First-principles data

1. reaction 3 MoO2I2(g) + 4 CO(g) → Mo(s) + 2 MoOI3(g) + 4 CO2(g): RPBE//rev-vdW-DF2 (remark: this method missed its lab check, putting depositions too far uphill) electronic reaction energy ΔEr -2.25 eV, free energy of reaction, ΔGr, at 200 °C and a partial pressure of 1 bar for each gas -1.05 eV, free energy of reaction, ΔGr, at 300 °C and a partial pressure of 1 bar for each gas -0.86 eV, free energy of reaction, ΔGr, at 400 °C and a partial pressure of 1 bar for each gas -0.68 eV
2. reaction 2 RuCl4(g) + 7/3 Si3H8(g) → Ru2Si3(s) + 4 SiCl2(g) + 28/3 H2(g): RPBE//rev-vdW-DF2 (remark: this method missed its lab check, putting depositions too far uphill) electronic reaction energy ΔEr -7.24 eV, free energy of reaction, ΔGr, at 200 °C and a partial pressure of 1 bar for each gas -12.46 eV, free energy of reaction, ΔGr, at 300 °C and a partial pressure of 1 bar for each gas -13.43 eV, free energy of reaction, ΔGr, at 400 °C and a partial pressure of 1 bar for each gas -14.41 eV
3. reaction Ni(acac)2(g) + 2 SiH3Cl(g) → NiSi2(s) + 2 CH3C(O)CHCCH2(g) + H2(g) + 2 HCl(g) + 2 H2O(g), acac: acetylacetonate: optB88-vdW//rev-vdW-DF2 (remark: this method missed its lab check, putting depositions too far uphill) electronic reaction energy ΔEr 3.97 eV, free energy of reaction, ΔGr, at 200 °C and a partial pressure of 1 bar for each gas 0.82 eV, free energy of reaction, ΔGr, at 300 °C and a partial pressure of 1 bar for each gas 0.20 eV, free energy of reaction, ΔGr, at 400 °C and a partial pressure of 1 bar for each gas -0.42 eV
4. reaction Ir(MeCp)(cod)(g) + 28 H2O(g) → Ir(s) + 14 CO2(g) + 75/2 H2(g), cod: 1,5-cyclooctadiene: r2SCAN+rVV10//rev-vdW-DF2 (remark: this method missed its lab check, putting depositions too far uphill) electronic reaction energy ΔEr 15.96 eV, free energy of reaction, ΔGr, at 200 °C and a partial pressure of 1 bar for each gas -2.39 eV, free energy of reaction, ΔGr, at 300 °C and a partial pressure of 1 bar for each gas -4.83 eV, free energy of reaction, ΔGr, at 400 °C and a partial pressure of 1 bar for each gas -7.38 eV
5. reaction 1.321 TaSi2(s) + TaI5(g) → 0.4643 Ta5Si3(s) + 5/4 SiI4(g): r2SCAN+rVV10//rev-vdW-DF2 (remark: this method missed its lab check, putting depositions too far uphill) electronic reaction energy ΔEr -0.28 eV, free energy of reaction, ΔGr, at 200 °C and a partial pressure of 1 bar for each gas -0.45 eV, free energy of reaction, ΔGr, at 300 °C and a partial pressure of 1 bar for each gas -0.48 eV, free energy of reaction, ΔGr, at 400 °C and a partial pressure of 1 bar for each gas -0.52 eV
6. the reaction 1/2 [RuCl2(CO)3]2(g) + 2 HI(g) → Ru(s) + 3 CO(g) + I2(g) + 2 HCl(g): r2SCAN+rVV10//rev-vdW-DF2 (remark: this method missed its lab check, putting depositions too far uphill) electronic reaction energy ΔEr 3.58 eV, free energy of reaction, ΔGr, at 200 °C and a partial pressure of 1 bar for each gas 1.01 eV, free energy of reaction, ΔGr, at 300 °C and a partial pressure of 1 bar for each gas 0.51 eV, free energy of reaction, ΔGr, at 400 °C and a partial pressure of 1 bar for each gas 0.02 eV
7. reaction TiBr4(g) + Si2Cl6(g) + 5 H2(g) → TiSi2(s) + 4 HBr(g) + 6 HCl(g): RPBE//rev-vdW-DF2 (remark: this method missed its lab check, putting depositions too far uphill) electronic reaction energy ΔEr 7.20 eV, free energy of reaction, ΔGr, at 200 °C and a partial pressure of 1 bar for each gas 5.00 eV, free energy of reaction, ΔGr, at 300 °C and a partial pressure of 1 bar for each gas 4.55 eV, free energy of reaction, ΔGr, at 400 °C and a partial pressure of 1 bar for each gas 4.12 eV
8. reaction 8/3 WSi2(s) + W(CO)6(g) → 3 SiO2(s) + 7/3 SiC(s) + 11/3 WC(s): RPBE//rev-vdW-DF2 (remark: this method missed its lab check, putting depositions too far uphill) electronic reaction energy ΔEr -12.77 eV, free energy of reaction, ΔGr, at 200 °C and a partial pressure of 1 bar for each gas -10.70 eV, free energy of reaction, ΔGr, at 300 °C and a partial pressure of 1 bar for each gas -10.27 eV, free energy of reaction, ΔGr, at 400 °C and a partial pressure of 1 bar for each gas -9.83 eV
9. reaction RhCp(CO)2(g) + 15/2 H2(g) → Rh(s) + 2 CO(g) + 5 CH4(g): optB88-vdW//rev-vdW-DF2 (remark: this method missed its lab check, putting depositions too far uphill) electronic reaction energy ΔEr -4.71 eV, free energy of reaction, ΔGr, at 200 °C and a partial pressure of 1 bar for each gas -3.15 eV, free energy of reaction, ΔGr, at 300 °C and a partial pressure of 1 bar for each gas -3.05 eV, free energy of reaction, ΔGr, at 400 °C and a partial pressure of 1 bar for each gas -2.91 eV
10. the reaction IrH(PF3)4(g) + 2 SiH2I2(g) → IrSi(s) + SiI4(g) + 4 PF3(g) + 5/2 H2(g): rev-vdW-DF2 (remark: this method missed its lab check, putting depositions too far uphill) electronic reaction energy ΔEr 0.48 eV, free energy of reaction, ΔGr, at 200 °C and a partial pressure of 1 bar for each gas -2.77 eV, free energy of reaction, ΔGr, at 300 °C and a partial pressure of 1 bar for each gas -3.38 eV, free energy of reaction, ΔGr, at 400 °C and a partial pressure of 1 bar for each gas -3.98 eV
11. reaction 3 Ir(Me-amd)(CO)2(g) + 10 SiH3Cl(g) → Ir3Si5(s) + 3 CH3CHNCH3(g) + 5 SiCl2(g) + 3 HCN(g) + 6 CO(g) + 33/2 H2(g), Me-amd: N,N'-dimethylacetamidinate: rev-vdW-DF2 (remark: this method missed its lab check, putting depositions too far uphill) electronic reaction energy ΔEr 10.01 eV, free energy of reaction, ΔGr, at 200 °C and a partial pressure of 1 bar for each gas -4.16 eV, free energy of reaction, ΔGr, at 300 °C and a partial pressure of 1 bar for each gas -6.73 eV, free energy of reaction, ΔGr, at 400 °C and a partial pressure of 1 bar for each gas -9.31 eV
12. reaction 5 MoO2Br2(g) + 18 SiHCl3(g) + 18 H2(g) → Mo5Si3(s) + 5 SiBr2(g) + 10 SiO(g) + 54 HCl(g): rev-vdW-DF2 (remark: this method missed its lab check, putting depositions too far uphill) electronic reaction energy ΔEr 55.02 eV, free energy of reaction, ΔGr, at 200 °C and a partial pressure of 1 bar for each gas 34.50 eV, free energy of reaction, ΔGr, at 300 °C and a partial pressure of 1 bar for each gas 30.39 eV, free energy of reaction, ΔGr, at 400 °C and a partial pressure of 1 bar for each gas 26.32 eV